Simulation summary

Q: What does r2SCAN+rVV10 give for a free-standing (10-10) film of 6 cation layers cut from wurtzite (P63mc) ZnO (2×1 cell, bare, doped with 1 Mg for Zn per 34 Å² cell, dopants in the second cation layer) (remark: not checked against measurements)?
A: The mean change on doping in the bond vectors of cation layer 1, counted from the face near the dopants is 0.01 Å, the mean change on doping in the bond vectors of cation layer 2, counted from the face near the dopants is 0.01 Å, the mean change on doping in the bond vectors of cation layer 3, counted from the face near the dopants is 0.01 Å, the mean change on doping in the bond vectors of cation layer 4, counted from the face near the dopants is 0.00 Å, the mean change on doping in the bond vectors of cation layer 5, counted from the face near the dopants is 0.00 Å and the mean change on doping in the bond vectors of cation layer 6, counted from the face near the dopants is 0.00 Å.